{"compound": "Y8BTe4Se3", "space_group": "R-3m", "system": "sulfur atom occupying a tellurium lattice site (site 1 of 2), 1 in 8", "method": "r²SCAN", "substitution energy [eV]": -0.12}
{"compound": "Nb2FeGa3", "space_group": "P6_3/mmc", "system": "(10-10) face, 13.1 Å film", "method": "HISS", "density of states within about 0.2 eV of the Fermi level [states/eV per atom]": 0.281, "spin polarisation near the Fermi level [%]": 2.30, "largest spin moment on one atom [μB]": 2.899}
{"compound": "MnNiGe", "space_group": "Pnma", "system": "(001) surface, 3.5 Å film", "method": "GGA-PBEsol", "density of states within about 0.2 eV of the Fermi level [states/eV per atom]": 0.646, "spin polarisation near the Fermi level [%]": -16.77, "largest spin moment on one atom [μB]": 3.745}
{"compound": "LiOH", "space_group": "P4/nmm", "system": "neutral O vacancy, 24-atom cell, from the pure elements", "method": "LDA", "remark": "doubtful: it includes the strain energy of another functional's geometry", "formation energy [eV]": 4.58}
{"compound": "Mo2Sb3", "space_group": "C2/m", "system": "(100) face, 5.9 Å film", "method": "r2SCAN+SOC", "remark": "doubtful: it includes the strain energy of another functional's geometry", "surface energy [J/m2]": 0.57}
{"compound": "CuHfNS", "space_group": "R-3m", "system": "(11-20) face, 7.2 Å film", "method": "r²SCAN", "surface energy [J/m2]": 1.11}
{"compound": "fluorite-type nickel disilicide", "system": "scandium atom occupying a nickel lattice site, 1 in 8", "method": "r²SCAN", "lattice constant a [Å]": 5.489, "mean distance from the doped site to its 8 nearest neighbours [Å]": 2.598, "change in volume per atom [%]": 5.672}
{"compound": "CuAl5", "space_group": "P4/mmm", "system": "(101) face, 5.4 Å film", "method": "HISS", "remark": "doubtful: it includes the strain energy of another functional's geometry", "surface energy [J/m2]": 1.09}
{"compound": "LiZrSe2", "system": "(11-20) slab, about 11 Å thick", "method": "GGA-PBEsol", "work function [eV]": 4.21}
{"compound": "copper aluminum ditelluride", "system": "neutral tellurium vacancy (site 1 of 2) in a sheet, 36-atom cell", "method": "r²SCAN", "height between the outermost atoms [Å]": 3.478, "mean outward shift of the defect site's first shell of neighbours [Å]": -0.199, "largest shift of a host atom [Å]": 0.865}
{"compound": "SnGe3Si9C", "space_group": "Cm", "method": "BEEF-vdW", "remark": "doubtful: it includes the strain energy of another functional's geometry", "energy of mixing from Ge4Si9C and Sn4Si9C in the Cm structure [meV/atom]": 10.84}
{"compound": "Mg4Ag3In", "space_group": "P4/mmm", "system": "neutral silver vacancy (site 2 of 3), 64-atom cell, from the pure elements", "method": "GGA-PBEsol", "formation energy [eV]": 0.76}